crystal & space group & system & method & remark & top zone-centre optical mode [cm^-1] & experiment \\
\hline
silver aluminum sulfide & P-4m2, No. 115 & at p = 1.5 GPa & DFT (LDA) & without LO-TO splitting & 470 & - \\
Sr2Au2ZnSi5 & Amm2, No. 38 & uniaxial strain ∥ [100]: +1% & DFT-PBEsol & without LO-TO splitting & 349 & - \\
rock salt magnesium telluride & - & - & DFT-r2SCAN & without LO-TO splitting & 145 & MgTe (phase not stated): zone-centre TO phonon 235 cm⁻¹ (300 K, Raman spectroscopy) \\
Cd2SnSiAs4 & I-42m, No. 121 & - & DFT-r2SCAN & without LO-TO splitting & 390 & - \\
Mn3FeNi2 & P4/mmm, No. 123 & +3% (110) biaxial strain & MEAM (force field) & without LO-TO splitting & 310 & - \\
stannite-type Cu2ZnGeTe4 & - & uniaxial strain ∥ [100]: -1.5% & DFT-PBEsol & without LO-TO splitting & 222 & - \\
Pd2Mg3 & P-3m1, No. 164 & - & DFT-PBEsol & without LO-TO splitting & 288 & - \\
KLiSe & P-6m2, No. 187 & - & SevenNet-0 (machine-learned potential) & without LO-TO splitting & 306 & - \\
CaYCu2Ge2 & P-3m1, No. 164 & - & PET-OMat-S (machine-learned potential) & without LO-TO splitting & 222 & - \\
AgInSTe & Cc, No. 9 & - & vdW-DF-C09 & without LO-TO splitting & 291 & - \\
Al2ZrO5 & Cmcm, No. 63 & - & rigid-ion Morse (force field) & without LO-TO splitting & 1025 & - \\
CdNi2Si2 & I4/mmm, No. 139 & - & PET-OMat-S (machine-learned potential) & without LO-TO splitting & 466 & - \\
Co3TlAl2 & P4/mmm, No. 123 & lattice parameters set to Co3GeAl2 values & PET-OMat-S (machine-learned potential) & without LO-TO splitting & 441 & - \\
Mo2SSe2Te & P3m1 & - & DFT (LDA) & without LO-TO splitting & 370 & - \\
LaPdCuZn & R3m, No. 160 & -1.2% (11-20) biaxial strain & DFT-PBEsol & without LO-TO splitting & 212 & - \\
Ti4Ni4In2BiSb & I-4, No. 82 & - & HSEsol & without LO-TO splitting & 275 & - \\